Computed values

Au4HfMg3(110) surface (P4/mmm), 6.9 Å thin film
functional: DFT-HSE06
density of states within about 0.2 eV of the Fermi level: 0.396 states/eV per atom

Sr3Pd2Sn3 (C2/m), (010) surface, 7.0 Å film
functional: DFT-HSE06
density of states within about 0.2 eV of the Fermi level: 0.482 states/eV per atom